Cs5Co2O6(O2) in C2/m; r2SCAN+U; formation energy from the elements -1.26 eV/atom